Simulation summary

With HSE06 ΔSCF on r2SCAN+rVV10 geometries, we obtain for a surface Si atom (bonded to 4 O, and to N of the adsorbate; 1.0 Å below the adsorbate-free surface's top heavy atom) beside intact adsorbed Sn(NMe2)4 on dried amorphous SiO2, with strained, exposed Si and 1.4 free OH per nm² (coverage 0.69 per nm²) (remark: its lab check passed, but had no case like this; one small patch, and a learned potential made the glass; the surface is metastable, as it has a lower form) an EB(Si 2p3/2) (adsorbate-free surface E_vac = 0, calibrated to one experimental line) of 108.65 eV and a Si 2p3/2 binding energy shift relative to the substrate peak of -0.20 eV.
With PBEsol on r2SCAN geometries, we obtain for vacancy-mediated migration of beryllium in cubic RuAl in Pm-3m, no. 221 (substituting for Ru, as a complex with a vacant Ru site) (remark: not checked against measurements) a vacancy–solute binding energy, positive for attraction of 0.28 eV.
With r2SCAN-D4/SMD//B3LYP-D4, we obtain for aqueous-phase Al–O bond scission in the Al2O3 cluster model Al(OH)2(H2O)-OAl(OH)2(H2O) by CH3COOH (3 added explicit waters, c(etchant) = 1 mol/L, via initial addition of the new group to the metal) (remark: this method missed its lab check; includes the metal's uptake of water; the metal may hold too few waters; forms with a further bridge, which can be much lower, were left out) a Gibbs energy change ΔG for forming the prereaction complex from the separated reactants at 25 °C of -34.7 kJ mol⁻¹, a Gibbs energy of activation Δ‡G for TS1 measured from the isolated reactants (formation of the Al-O bond, 25 °C) of -11.9 kJ mol⁻¹, a ΔG(separated reactants → intermediate) at 25 °C, with the bond still intact and a new ligand other than water on the metal of -51.8 kJ mol⁻¹, a ΔG‡(TS2) with respect to the separated reactants for Al–O bond scission at 25 °C of 1.6 kJ mol⁻¹ and a Gibbs free energy of the product complex relative to the separated reactants at 25 °C of -36.5 kJ mol⁻¹.
Calculations on iodine trapped by the nitrogen vacancy in hexagonal TaN in P-62m, no. 189 (I coordination: 5 Ta + 6 N, vacancy E_f included, I ref.: HI with H2 evolved, N ref.: pure element) with RPBE on rescaled r2SCAN geometries (remark: not checked against measurements; the small cell strains the trapped impurity, raising its energy) yield a solution energy E_sol excluding zero-point energy of 12.06 eV and an energy of solution corrected for zero-point vibrations using r2SCAN frequencies of 12.10 eV.
Calculations on the aqueous cleavage of the Si-Si bond of SiH(OH)2-SiH3 (a cluster model of silicon) by acid hydrolysis with H3O⁺ (3 further explicit waters, etchant at 1 mol/L, direct path with no adduct) with ωB97M-V/SMD//B3LYP-D4 (remark: this method missed its lab check; the change with temperature is unreliable; probably too high, as the hydronium must stay beside the bond) yield an effective activation Gibbs energy at 80 °C (maximum rise above the lowest preceding minimum, reactants included) of 152.0 kJ mol⁻¹, a log10 of the Eyring rate constant per bond (s⁻¹) at 80 °C and 1 M etchant of -9.6, an effective activation Gibbs energy at 160 °C (maximum rise above the lowest preceding minimum, reactants included) of 168.4 kJ mol⁻¹ and a log10 of the Eyring rate constant per bond (s⁻¹) at 160 °C and 1 M etchant of -7.4.
With TASK, we obtain for C_O with added H near the a-SiO2/a-InGaZnO4 interface (2.2 angstroms inside the InGaZnO4 (amorphous) from interface 2) (remark: one site in one model; a metastable level in HSE06; the glass itself may hold the carrier; includes a wider rearrangement of the stack; the same calculation in HSE06 missed its lab check) a Fermi level above the amorphous InGaZnO4 VBM at which charge states +1 and 0 have equal formation energy of 1.54 eV.
Calculations on an In-site vacancy near the interface of HfO2 atop In-terminated InAs(001) (1.0 Å deep in InAs from its bottom cation-terminated (001) interface with HfO2 (interface 2), site with 2 As and 2 O nearest neighbors) with HSE06 (remark: one site in one model; one charge is only metastable; the defect moves or rebonds away from this site; this method missed its lab check) yield a defect transition level (+1/-1) above EV of InAs of 0.83 eV, a depth of the (+1/-1) level below the InAs conduction band minimum of -0.59 eV, a Fermi level above the amorphous HfO2 VBM at which charge states +1 and -1 have equal formation energy of 2.98 eV, a thermodynamic transition level (+1/-1), energy below the conduction band minimum of amorphous HfO2 of 2.57 eV, a defect transition level (0/-1) above EV of InAs of 0.69 eV and a depth of the (0/-1) level below the InAs conduction band minimum of -0.44 eV.
Calculations on one additional F atom incorporated in an amorphous Ru72B28 matrix (in one cell, at the highest saddle of the easiest endless path, with nearby atoms Ru 2.05, B 2.18, Ru 2.23, Ru 2.26, Ru 2.27, Ru 2.48 Å away, without zero-point energy) with r²SCAN (remark: not checked against measurements; a site's energy may be too low, if the glass itself settled; a most stable site has a host atom moved to another place, and a lower one may have been missed; for H in metallic glasses such barriers are mostly above the measured ones; a learned potential made the glass) yield an Ea,diff of 2.36 eV.
With PW6B95-D3(BJ)//ωB97X-D3(BJ), we obtain for the gas-phase reaction Mo(MeCp)(CO)(NO) + SiH(OSiH3)3 → MoH(Si(OSiH3)3)(MeCp)(CO)(NO) (second reactant: a molecular model of a hydride; surface modeled: silica) (remark: not checked against measurements; the bond is only partly broken in the product) a 298 K reaction enthalpy of -162.4 kJ mol⁻¹.
Calculations on an In atom (neighbours O at 2.08, 2.08, 2.15, 2.23 and 2.25 Å; nearest metal Ga at 2.91 Å; 2.35 Å from the defect) at an O vacancy (charge +2; the missing O was bonded to 2 In and 1 Zn; nearest metals In at 2.3 Å, In at 2.5 Å, Zn at 2.8 Å, Ga at 2.9 Å and Ga at 3.0 Å) in a-In–Ga–Zn–O with cation ratio In:Ga:Zn = 2:1:3 with r²SCAN (remark: not checked against measurements; a learned potential made the glass; without the cell's charged background, about 0.2 eV higher per unit of positive charge; with the core hole its sign may differ) yield an initial-state indium 1s core-electron binding energy minus its mean value in the film without defects of 0.31 eV and an In 1s binding energy shift in the initial-state approximation, relative to the same atom without the defect of 0.53 eV.
With PBEsol, we obtain for the band of the O-H stretch of hydrogen-bonded OH bonded to two Hf (one mode per cell) at the reacting site before the step O-H* + Ru(EtCp)(dmpd) → O-Ru(EtCp)* + Hdmpd (dmpd = 2,4-dimethylpentadienyl) on OH-covered monoclinic HfO2(-111) (2.3 terminal OH nm⁻², 2.3 bridging OH nm⁻²) (simulation cell of 1.3 nm²) (remark: not checked against measurements) an IR intensity per cell with the field normal to the surface of 47 km/mol.
With optB88-vdW//rev-vdW-DF2, we obtain for IrF6 on CO/Ir(111) at a precoverage of 5.8 CO/nm² (A = 1.03 nm²) (remark: the same calculation in rev-vdW-DF2 missed its lab check on clean surfaces; it binds differently on the clean surface) an adsorption energy difference from the bare surface (positive if weaker) of 0.01 eV.